{"compound": "rutile germanium dioxide (001) surface", "space_group": "P4_2/mnm, tetragonal", "system": "4.3 Å film", "method": "PBEsol+D3(BJ)", "remark": "doubtful: it includes the strain energy of another functional's geometry", "surface energy [J/m2]": 2.70}